First-principles data

Calculations on Cs2Ag2SiC3 in Pmm2 with PBEsol+D3(BJ) (remark: doubtful: it relaxed to a cell whose proportions differ from the given one's by over 8%) yield an enthalpy of formation of 0.71 eV/atom. With HSE06 hybrid DFT, we obtain for Au2ZnAsS4 in I-42m a volume per atom of 22.0 Å3/atom.